Q: What does HSE06 hybrid DFT give for a (010)-oriented surface of orthorhombic ZnTiO₃ (zinc metatitanate) (Pna2₁) (10.2 Å film)?
A: The computed band-gap energy is 4.24 eV.
As measured, bulk ZnTiO3 (R-3) has a band gap of 3.06 eV.

Task: estimate the AM05 result for CdZn2S2Se (Imm2) (remark: doubtful: it includes the strain energy of another functional's geometry).
Answer: ΔH_f -0.60 eV/atom

Task: estimate the r2SCAN0 result for HfZrTi2O8 (Pm).
Answer: computed band-gap energy 5.47 eV

Q: What does DFT (PBE) give for a sheet of GeSb₂Se₂Te₂ (remark: doubtful)?
A: The CBM depth below vacuum is 5.40 eV.